Computed values

Tl₂Ag₂HfSe₄ (P4₂/mcm) / r2SCAN+rVV10 / volume: 28.0 Å³/atom
Li2YVN3 (C2/m) / r2SCAN+rVV10 / volume: 11.9 Å³/atom
FeOBr (I212121) / GGA-PBE / energy of formation: -0.90 eV/atom
Tl₂Mg₃Te₄ (P4₂/nnm) / r2SCAN+rVV10 / density: 5.57 g/cm³ / energy above competing phases: 68 meV/atom / cohesive energy: 2.97 eV/atom